DFT results

formula	case	method	remark	s contribution to the local spin moment in the PAW sphere [electrons]	on-site p spin magnetisation within the PAW radius [electrons]	net spin of d character in the atom's projector augmented-wave sphere [electrons]
amorphous In-Ga oxide (In:Ga = 1:5)	Ga atom (neighbours O at 1.88, 1.90, 1.97, 1.98 and 2.04 Å; nearest metal Ga at 2.89 Å; 2.86 Å from the defect) at interstitial H (charge 0; as H on metal; nearest metals Ga at 2.2 Å, Ga at 2.9 Å, In at 3.1 Å, Ga at 3.3 Å and Ga at 3.3 Å)	LAK on r2SCAN geometries	a learned potential made the glass; the structure isn't a minimum in HSE06; this form is never the stable one in HSE06	-0.001	-0.001	0.000